DFT results

Task: estimate the GW (G₀W₀@r²SCAN) result for rocksalt SrSe.
Answer: calculated band gap 4.01 eV
In the lab, it shows a band gap of 3.81 eV (NaCl structure, 2 K, indirect, X-Gamma).

Task: estimate the DFT (r2SCAN) result for Nb₈LaO₁₄ in Pbam, no. 55.
Answer: calculated band gap 0.00 eV

Task: estimate the DFT (r2SCAN) result for ZnNi₄B in Immm, no. 71.
Answer: calculated band gap 0.00 eV

Task: estimate the hybrid DFT (HSE06) result for Pa₂N₃F in C2/m, no. 12.
Answer: calculated band gap 2.95 eV

Q: What does hybrid DFT (HSE06) give for Sr₄O₄Se₃ in Pm, no. 6?
A: The calculated band gap is 3.35 eV.

Task: estimate the hybrid DFT (HSE06) result for AsSe₆IF₆ in P2/c, no. 13.
Answer: calculated band gap 2.30 eV

Q: What does hybrid DFT (HSE06) give for InAg₅Te₆ in C2/m, no. 12?
A: The calculated band gap is 0.00 eV.

Q: What does hybrid DFT (HSE06) give for LaCa₂SiN in P4/mmm, no. 123?
A: The calculated band gap is 0.00 eV.

Task: estimate the DFT (r2SCAN) result for BaPdZn2 in R3m.
Answer: calculated band gap 0.00 eV

Q: What does hybrid DFT (HSE06) give for Sn₃SbF₉ in Pbcm, no. 57?
A: The calculated band gap is 4.52 eV.

Q: What does hybrid DFT (HSE06) give for BiSn₂Au₃ in P2₁/m, no. 11?
A: The calculated band gap is 0.00 eV.

Task: estimate the hybrid DFT (HSE06) result for CdTlKGeTe₄ in I222, no. 23.
Answer: calculated band gap 1.46 eV

Q: What does hybrid DFT (HSE06) give for C₁₅H₁₈N₂O₄ in P-1, no. 2?
A: The calculated band gap is 2.65 eV.

Q: What does hybrid DFT (HSE06) give for MoV₂O₈ in Cm, no. 8?
A: The calculated band gap is 2.29 eV.

Task: estimate the r²SCAN+U result for Cs2BaU2O7 in I4/mmm.
Answer: calculated band gap 2.43 eV

Q: What does hybrid DFT (HSE06) give for Zn2Mn9O13 in P-1?
A: The calculated band gap is 1.04 eV.

Task: estimate the DFT (r2SCAN) result for IrCrHgO₆ in C2, no. 5.
Answer: calculated band gap 0.00 eV

Q: What does hybrid DFT (HSE06) give for MgCuYTe₃ in P2₁/m, no. 11?
A: The calculated band gap is 1.01 eV.

Q: What does r²SCAN+U+rVV10 give for (NH₄)₂CrF₅·6H₂O in P-3c1, no. 165?
A: The calculated band gap is 4.29 eV.

Q: What does hybrid DFT (HSE06) give for MoWTeSe₃ in P-6m2, no. 187?
A: The calculated band gap is 0.88 eV.

Q: What does hybrid DFT (HSE06) give for Nb₂YO₆ in C2/m, no. 12?
A: The calculated band gap is 0.00 eV.

Task: estimate the hybrid DFT (HSE06) result for TiNiTeO₆ in P-31c, no. 163.
Answer: calculated band gap 3.87 eV

Task: estimate the hybrid DFT (HSE06) result for GdNaP₂S₆ in P-1, no. 2.
Answer: calculated band gap 3.49 eV

Q: What does hybrid DFT (HSE06) give for SnCs₂Br₄Cl₂ in C2/m, no. 12?
A: The calculated band gap is 2.77 eV.

Q: What does DFT (r2SCAN) give for GaAu₃La₂Ge₄ in P-4m2, no. 115?
A: The calculated band gap is 0.00 eV.

Task: estimate the DFT (r2SCAN) result for ZnPd₃Ni in C2/c, no. 15.
Answer: calculated band gap 0.00 eV

Q: What does GW (G₀W₀@r²SCAN) give for SrLa2O4 in Fd-3m?
A: The calculated band gap is 5.54 eV.

Task: estimate the GW (G₀W₀@r²SCAN) result for Sr2CoMoO6 in C2/m.
Answer: calculated band gap 1.24 eV

Q: What does DFT (r2SCAN) give for ZrHf₃ in P6₃/mmc, no. 194?
A: The calculated band gap is 0.00 eV.

Task: estimate the hybrid DFT (HSE06) result for GaCuCl₄ in P-42c, no. 112.
Answer: calculated band gap 3.79 eV

Task: estimate the hybrid DFT (HSE06) result for Cu2NiSe2 in Ibam.
Answer: calculated band gap 0.00 eV

Q: What does hybrid DFT (HSE06) give for Y₂GeCl₈ in C2/m, no. 12?
A: The calculated band gap is 3.80 eV.